Computed values

Task: estimate the HSE06 on r2SCAN geometries result for a Zn atom (with a share of the trapped electrons; neighbours O at 1.98, 2.01 and 2.08 Å; nearest metal In at 2.68 Å; 1.86 Å from the defect) at an O vacancy holding one H (charge -1; as H on metal; the missing O was bonded to 1 In and 3 Zn; nearest metals Zn at 1.9 Å, Zn at 2.0 Å, Zn at 2.1 Å, In at 2.2 Å and Zn at 3.1 Å) in a-InZnO (In:Zn = 1:3) (remark: such values missed their lab check; a learned potential made the glass; it may ionize in a larger cell; metals trap two of the electrons, and in HSE06 such forms are almost never as stable as charge +1; the sign means little, as η is near 1).
Answer: quadrupole coupling C_Q of ⁶⁷Zn -18.3 MHz and field-gradient asymmetry η 0.90

Task: estimate the HSE06 on r2SCAN geometries result for a Zn atom (bonded to 4 O; 2.45 Å from the defect) at interstitial H (charge -1; as a hydroxyl; nearest metals Zn at 2.4 Å, Zn at 2.4 Å, Zn at 2.4 Å, Zn at 2.7 Å and Ga at 2.9 Å) in a-GaZnO (Ga:Zn = 1:2) (remark: such values missed their lab check; a learned potential made the glass; it may ionize in a larger cell; metals trap two of the electrons, and in HSE06 such forms are almost never as stable as charge +1; includes a lasting rearrangement of the glass).
Answer: quadrupole coupling C_Q of ⁶⁷Zn -27.4 MHz

Task: estimate the r2SCAN meta-GGA result for a Zn atom (bonded to 4 O; 3.33 Å from the defect) at an O vacancy holding one H (charge -1; as H on metal; the missing O was bonded to 1 Ga and 3 Zn; nearest metals Zn at 1.6 Å, Zn at 2.2 Å, Zn at 2.2 Å, Ga at 2.3 Å and Zn at 3.3 Å) in a-GaZnO (Ga:Zn = 1:5) (remark: such values missed their lab check; a learned potential made the glass; it may ionize in a larger cell; metals trap two of the electrons, and in HSE06 such forms are almost never as stable as charge +1).
Answer: quadrupole coupling C_Q of ⁶⁷Zn 25.8 MHz and field-gradient asymmetry η 0.61

Q: What does HSE06 on r2SCAN geometries give for a Zn atom (bonded to 4 O; 3.53 Å from the defect) at an O vacancy (charge +2; the missing O was bonded to 2 Ga and 1 Zn; nearest metals Ga at 1.9 Å, Zn at 2.3 Å, Ga at 2.6 Å, Zn at 3.2 Å and Zn at 3.2 Å) in a-In–Ga–Zn–O with cation ratio In:Ga:Zn = 1:2:1 (remark: such values missed their lab check; a learned potential made the glass)?
A: The quadrupole coupling C_Q of ⁶⁷Zn is 23.7 MHz.